Calculated properties

Crystal  Theory  Minimum adatom–Zr distance in the ground-state adsorption geometry [Å]  Height above the topmost atom of the clean surface at the most stable adsorption site [Å]  Magnitude of the adatom's Hirshfeld magnetic moment (spin only) at the lowest-energy site [μB]  hcp versus fcc hollow energy difference, hcp minus fcc [eV]
Zn adatom on Zr(0001)  PBEsol  2.79  2.02  0.00  -0.108